First-principles data

crystal  space group  system  theory  remark  result  observed
ZnHgTe₂  P3m1  +3% (11-20) biaxial strain  r²SCAN  -  a-axis length 4.543 Å; c lattice constant 15.24 Å; crystallographic density Dx 6.534 g/cm3; mean nearest-neighbor separation 2.756 Å; shortest bond length from Hg to its first coordination sphere 2.839 Å; distance from Hg to its farthest first-shell neighbor 2.874 Å  -
LaAuGa₃  I4mm  -  HSE06  -  density of states N(E) averaged over approximately EF ± 0.2 eV 0.231 states/eV per atom  -
LaRu₃B₂  P6/mmm  -  GGA-PBEsol  -  calculated band gap 0.0 eV  -
Cu₂CdSnSe₂S₂  Fmm2  -  GGA-PBEsol  -  enthalpy of formation -0.4 eV/atom  -
Mg2Hg2Se3Te  R3m  -1% biaxial strain in the (11-20) plane  r²SCAN  -  calculated direct band gap 0.355 eV  -
SnCd4S2Te3  R3m  -  r²SCAN  -  average electron effective mass 0.20 mₑ  -
GaAl₂B₂P₅  Imm2  -  GGA-PBEsol  -  polycrystalline transverse sound velocity 4.675 km s⁻¹; θD from elastic constants 607.0 K  -
CaRuZn  Imma  -  N12  -  cell volume per atom 18 Å³/atom  -
YZnPS  R-3m  -  PET-OMAD-S+D3(BJ) (machine-learned potential)  without LO-TO splitting  highest optical phonon frequency at Γ 315 cm-1  -
W2MoAl  Ama2  -  optPBE-vdW  -  density of states N(E) averaged over approximately EF ± 0.2 eV 0.458 states/eV per atom  -
PbGe₃Si₈  P3m1  -  GFN1-xTB (tight binding)  -  cell volume per atom 24 Å³/atom  -
TiSn₂O₆  P-31m  -  TM  -  cell volume per atom 11 Å³/atom  -
Ti₃Pd₅  P4/mmm  +3% biaxial strain in (001), no Poisson relaxation  MACE-MPA-0 (machine-learned potential)  without LO-TO splitting  highest optical phonon frequency at Γ 212 cm-1  -
ScCo₂In  Fm-3m  -  optB86b-vdW  -  cell volume per atom 15 Å³/atom  -
silicon(IV) bromide  I-42m  under 2 GPa  evGW@r2SCAN  -  calculated direct band gap 7.540 eV  -
B19 TiPt  Pmma  -  MEAM (force field)  without LO-TO splitting  highest optical phonon frequency at Γ 302 cm-1  -
Ga₄AsP₃  P-43m  -  GGA-PBEsol  -  enthalpy of formation -0.4 eV/atom  -
TiAl3  Pmmm  on the lattice of NiAl3  SG4  -  density of states N(E) averaged over approximately EF ± 0.2 eV 0.518 states/eV per atom; mean Fermi speed 3.377 10⁵ m/s; direction-averaged ωp 4.009 eV; orientationally averaged ρλ figure of merit 14.85 10⁻¹⁶ Ω m²  -
Zn₃Ag₃Al₂  P-62m  -  optB88-vdW  -  calculated band gap 0.0 eV  -
PtCu2In  P4/mmm  -  MACE-MPA-0 (machine-learned potential)  -  lowest optical phonon frequency at Γ (imaginary shown as negative) 83.12 cm-1  -
HfV4W  F-43m  -  HSE03  -  density of states N(E) averaged over approximately EF ± 0.2 eV 1.307 states/eV per atom  -
Ga₂CO  I-42d  -  DSH  -  calculated band gap 2.9 eV  -
La2RhPd  P4/mmm  -  mBEEF  -  density of states N(E) averaged over approximately EF ± 0.2 eV 0.497 states/eV per atom  -
AgCd2GaSe4  I-42m  -  PBE0  -  calculated band gap 2.0 eV  AgCd2GaSe4 (phase not stated): band gap = 1.7 eV (293 K, approximate value)